First-principles data

We ran TASK on r2SCAN+rVV10 geometries on a short-circuited Pt(111)/Hf<sub>0.5</sub>Zr<sub>0.5</sub>O<sub>2</sub>(111)/Pt(111) capacitor with the film in the ferroelectric Pca2_1 phase (6 cation planes thick, ordered alloy, fcc Pt strained to fit the film, abrupt single-domain model, polarization counted from cubic fluorite, with Si in place of all the outermost cations at its top interface, polarized away from the top interface) (remark: the same calculation in HSE06 missed its lab check; an electrode reconstructed; rough, as the potential in the film isn't linear; the film became distorted at an interface) and found that its φ<sub>Bn</sub> at the interface where P points from the electrode into the film is 4.13 eV, its electron injection barrier at the electrode to which the polarization points is 2.95 eV, its hole Schottky barrier height with polarization pointing away from the interface is 1.01 eV and its Φ<sub>p</sub> (P pointing toward the interface) is 2.20 eV.

When gaseous LaH(OiPr)2 (name: hydridodiisopropoxolanthanum) is calculated with r2SCAN-D4//ωB97X-D3(BJ) (remark: not checked against measurements), the IE_v is 7.62 eV, the IE_ad (rearranged cation structure) is 6.60 eV, the vertical electron affinity is 0.55 eV, the adiabatic electron affinity (EA_a) is 0.61 eV and the vertical detachment energy of the anion is 0.70 eV.

When a Zn atom (bonded to 4 O; 3.63 Å from the defect) at an O vacancy (charge +2; the missing O was bonded to 2 In and 1 Zn; nearest metals In at 2.3 Å, In at 2.5 Å, Zn at 2.8 Å, Ga at 2.9 Å and Ga at 3.0 Å) in amorphous mixed oxide of indium, gallium and zinc in the atomic proportions 2:1:3 is calculated with DFT-r2SCAN (remark: not checked against measurements; a learned potential made the glass; without the cell's charged background, about 0.2 eV higher per unit of positive charge; with the core hole its sign may differ), the Zn 1s binding energy shift without final-state effects, relative to the Zn average in the defect-free film is -0.22 eV and the initial-state Zn 1s core-level binding energy shift relative to the same atom in the defect-free structure is -0.11 eV.

We ran optB88-vdW//rev-vdW-DF2 on SiH(CH<sub>3</sub>)<sub>3</sub> on Ir(111) with 7.8 preadsorbed Si atoms per nm² (periodic surface cell of 1.03 square nanometres) (remark: the same calculation in rev-vdW-DF2 missed its lab check on clean surfaces) and found that its chemisorption or physisorption energy (negative if bound) is -0.50 eV.

When a Br atom (bonded to Ti; one of 4 alike) of intact adsorbed TiBr4 on Si(100)-(2×1) with every dimer capped by one OH and one H, the OH groups aligned on one side of the row (surface coverage 0.85 nm⁻²) is calculated with r2SCAN ΔSCF on r2SCAN+rVV10 geometries (remark: not checked against measurements; the surface is metastable, as it has a lower form; less sure, as electrons probably drifted into a level that the hole pulls down), the Br 3d5/2 binding energy minus that of Br bonded to Ti in gaseous TiBr<sub>4</sub> is -2.27 eV and the final-state contribution to the Br 3d5/2 core-level shift relative to Br bonded to Ti in gas-phase TiBr<sub>4</sub> is -1.33 eV.

We ran r2SCAN on HSE06 geometries on a Rh substitutional on Ga (RhGa) in monoclinic gallium sesquioxide (charge +1, spin 1/2, on the Ga site with 6 O at a mean 2.00 Å, about Cs symmetry, nucleus: Ga with 6 O at 1.92 to 2.10 Å, 3.08 Å from the atom with the most spin, mean of 2 alike) and found that its nuclear quadrupole coupling constant (NQCC) of gallium-69 is 12.1 MHz and its N↑ − N↓ in the atom's Voronoi cell is -0.001 electrons.

We ran r2SCAN on HSE06 geometries on a Sr substitutional on Zr (SrZr) in monoclinic zirconium(IV) oxide (charge -1, spin 1/2, about C1 symmetry, nucleus: O with 2 Zr at 2.04 to 2.11 Å, 1 O at 2.09 Å and 1 Sr at 2.38 Å, with the most spin) (remark: this charge is never the stable one) and found that its ¹⁷O quadrupole coupling constant is -8.38 MHz and its N↑ − N↓ in the atom's Voronoi cell is 0.529 electrons.

We ran BEEF-vdW on rev-vdW-DF2 geometries on an ordered monolayer of the alcohol C10H5F17O (R-OH → RO* + H*, R = 1H,1H,2H,2H-perfluorodecyl, H* on a surface anion) on bare tetragonal SrTiO3(001), TiO2-ended (molecular coverage 1.65 nm⁻², 1 per periodic cell) (remark: not checked against measurements) and found that its per-molecule reaction energy ΔE<sub>r</sub> (from the uncoated surface and gaseous reactant, ΔE<sub>r</sub> < 0 favorable) is -2.27 eV.

When a Ga atom (bonded to 4 O at 1.86 to 1.92 Å) in amorphous gallium-zinc oxide (1:2 Ga:Zn) (no defects, quench #4) is calculated with r2SCAN with semicore states (remark: such values missed their lab check; a learned potential made the glass), the ⁷¹Ga quadrupolar coupling constant C_Q is 24.9 MHz.

When a vacuum-separated Hf<sub>0.5</sub>Zr<sub>0.5</sub>O<sub>2</sub> (101) slab containing 6 cation planes and constructed from the tetragonal structure (space group P42/nmc) (indexed on a 3.6 × 3.6 × 5.2 Å cell, Hf/Zr in alternating planes, bare, 1 Ba_Hf + 1 V_O per 45 Å² cell, dopants in the middle layers) is calculated with r2SCAN+rVV10 (remark: not checked against measurements; includes the doped film's leaving its phase), the average effective coordination number of Ba is 8.1, the average Ba bond length is 2.607 angstrom, the mean net atomic charge of Ba from Bader analysis is 1.54 e, the shortest Ba–vacancy distance d(Ba–V_O) is 1.88 angstrom and the bond-vector change averaged over bonds far from the dopants is 0.49 angstrom.

When the H-vacancy pair (H<sub>i</sub>–V<sub>Ga</sub>) in GaP (gallium monophosphide) (charge 0, spin 1, about C3v symmetry, nucleus: H with 1 P at 1.41 Å, part of the defect, 2.86 Å from the atom with the most spin) is calculated with r2SCAN on HSE06 geometries, the isotropic hyperfine constant a of the ¹H nucleus is 0.56 MHz, the ¹H anisotropic hyperfine constant b (A∥ = a + 2b) is 0.69 MHz and the N↑ − N↓ in the atom's Voronoi cell is 0.036 electrons.

We ran r2SCAN+rVV10 on a C atom (in CH3; bonded to 3 H, and to Ga of the surface) of reacted AlMe2(OiPr) (split into C4H10AlO (on Ga and N) and CH3 (on Ga)) on clean GaN(10-10) (surface coverage 1.01 nm⁻²) (remark: other products may be lower) and found that its bond length d(C-H) is 1.09 angstrom, its C(adsorbate)-Ga(surface) bond distance is 1.97 angstrom and its vertical position with respect to the top non-H surface atom prior to adsorption is 2.0 angstrom.

We ran HSE06 on r2SCAN geometries on an In atom (neighbours O at 2.09, 2.13, 2.20 and 2.36 Å; H at 2.02 Å; nearest metal Ga at 3.01 Å; 1.76 Å from the defect) with the most spin in its sphere at an O vacancy holding one H (charge 0; as H on metal; the missing O was bonded to 3 In; nearest metals In at 1.8 Å, In at 2.0 Å, In at 2.2 Å, Zn at 3.1 Å and Zn at 3.3 Å) in amorphous InGaZnO4 of low density (4.75 g/cm³) (remark: not checked against measurements; a learned potential made the glass; it may ionize in a larger cell; this method's Ga and In couplings were 30 to 70% too small in two measured radicals; the isotropic part lacks core polarization; this form is never the stable one in HSE06) and found that its isotropic part of the ¹¹⁵In hyperfine tensor is 2758 MHz, its principal value of A(¹¹⁵In) with the smallest magnitude is 2692 MHz, its principal value of A(¹¹⁵In) with the second-largest magnitude is 2694 MHz and its largest-magnitude principal value of the ¹¹⁵In hyperfine tensor is 2887 MHz.

We ran RPBE//rev-vdW-DF2 on SiHI<sub>2</sub> on Co/Si-terminated CoSi(100) + 0.6 iPr-dad/nm² precoverage (1.56 nm² cell, iPr-dad: 1,4-diisopropyl-1,4-diazabutadiene) (remark: the same calculation in rev-vdW-DF2 missed its lab check on clean surfaces; an adsorbed state may be short-lived) and found that its E<sub>form</sub> (ref. HI(g), SiH<sub>4</sub>(g), H<sub>2</sub>(g)) is -2.27 eV.

We ran optB86b-vdW on a 5-layer stack of InSe in AbbA BccB CaaC AbbA CaaC stacking (stacking written from the bottom layer up, anion sites capitalized) (remark: not checked against measurements) and found that its average electrostatic potential at the atoms of layer 2 relative to those of layer 1 (layers numbered from the bottom) is 12.1 mV, its average electrostatic potential at the atoms of layer 3 relative to those of layer 2 (layers numbered from the bottom) is -4.9 mV, its average electrostatic potential at the atoms of layer 4 relative to those of layer 3 (layers numbered from the bottom) is -10.5 mV and its average electrostatic potential at the atoms of layer 5 relative to those of layer 4 (layers numbered from the bottom) is -8.7 mV.

When the reaction CH3(g) + H* → CH4(g) (abstraction by a radical) at a surface N atom on H-covered AlN(000-1) (H on three top atoms in four, 1.00 nm² cell) is calculated with rev-vdW-DF2//r2SCAN+rVV10 (remark: r2SCAN+rVV10 missed its lab check on barriers), the barrier height ΔE‡ referenced to the adsorbed reactant state is 0.32 eV, the transition-state energy relative to the separated reactants is 0.11 eV and the ΔE‡_rev (adsorbed products → TS) is 0.38 eV.

We ran DFT-r2SCAN on an extra Zn atom in amorphous Ni60Nb40 (relaxed from the largest voids, mean over sites) (remark: a learned potential made the glass) and found that its net atomic charge of Zn from Bader analysis, saddle point of the easiest hop is -0.18 e, its atoms-in-molecules (AIM) volume of Zn at the saddle of the easiest diffusion jump is 12.9 Å³, its on-site magnetic moment of zinc at the saddle point of the lowest-activation-energy hop is 0 μB and its NN distance of Zn (saddle point, lowest-barrier hop) is 2.29 angstrom.

When Si migration by the vacancy mechanism in Ni2Al3 (P-3m1) (on Ni's site, paired with a vacancy of Ni) is calculated with DFT-r2SCAN, the Q<sub>Bader</sub>(Si), lowest-energy state is -1.83 e, the μ(Si) in the lowest-energy state is 0 μB, the ground-state relaxation volume is 2.8 Å³, the closest Si-Al contact in the lowest-energy structure is 2.48 angstrom and the closest Si-Ni contact in the lowest-energy structure is 2.50 angstrom.

We ran optB86b-vdW on r2SCAN geometries on Cd diffusing by the vacancy mechanism in MoP (molybdenum monophosphide) (P-6m2) (substitutional on the Mo site, paired with a Mo vacancy, chemical potentials limited by the elemental phases or spontaneous vacancy formation, competing compounds neglected) (remark: the same calculation in r2SCAN missed its lab check; a structure wasn't relaxed in its final electronic state; a saddle isn't fully relaxed; diffusion in real samples may be far faster) and found that its diffusion activation energy at the equilibrium vacancy concentration under Mo-rich conditions is 5.86 eV and its diffusion activation energy at the equilibrium vacancy concentration under P-rich conditions is 4.49 eV.

We ran optB88-vdW//rev-vdW-DF2 on the bond-breaking step that turns adsorbed SiCl<sub>2</sub>F into adsorbed SiCl<sub>2</sub> plus fluorine adatom on Si/Ti-terminated Ti<sub>5</sub>Si<sub>3</sub>(0001) (remark: not checked against measurements; the program warned about an electronic state) and found that its energy of reaction with all species adsorbed separately is -1.20 eV.

We ran rev-vdW-DF2 on CH3CH2O adsorbed on Mo(110) precovered with 1.7 C6H6 per nm² (1.75 nm² cell) and found that its adsorbate net charge from Bader charge analysis is -0.65 e, its adsorption-induced work function shift Δφ is -0.19 eV and its wavenumber of the stiffest harmonic adsorbate mode is 3006 1/cm.

We ran DFT-r2SCAN on an interstitial He atom (He<sub>i</sub>) in Ta<sub>2</sub>N (tantalum heminitride) (P-31m) (alternative low-energy configuration, He coordinated to 4 Ta and 1 N, 1.72 Å from the closest Ta site of the defect-free lattice) and found that its minimum He-Ta distance is 1.87 angstrom and its minimum He-N distance is 2.35 angstrom.

When an O atom (bonded to 2 In and 2 Zn; 3.02 Å from the defect) at interstitial H (charge +1; as a hydroxyl; nearest metals Zn at 2.4 Å, Zn at 2.5 Å, In at 2.6 Å, Zn at 2.6 Å and Zn at 3.0 Å) in amorphous indium-zinc oxide (2:1 In:Zn) is calculated with HSE06 on r2SCAN geometries (remark: such values missed their lab check; a learned potential made the glass), the C_Q (e²qQ/h) of ¹⁷O is -2.03 MHz.

We ran r2SCAN+rVV10 on an unsupported (-111) nanosheet comprising 6 cationic layers of m-HfO<sub>2</sub> (P21/c) (2 × 1 lateral supercell, no passivation, Y_Hf ×2 and V_O ×1 per 87 Å² cell, dopants in the mid-slab layers) (remark: not checked against measurements) and found that its energy to dissolve bixbyite Y<sub>2</sub>O<sub>3</sub> in the host and precipitate monoclinic HfO<sub>2</sub> is 0.867 eV per Y and its size of the change in the vacuum-level discontinuity caused by doping is 0.21 eV.